First-principles data

HfTaFeCoAs2 (031) (space group #31), NM calculation by r²SCAN (remark: may be polar) -> surface energy 2.20 J/m²